formula; symmetry; theory; atomic volume [Å^3/atom]
tantalum niobium carbide Ta2Nb3C5; Immm; MACE-MPA-0 (machine-learned potential); 11.3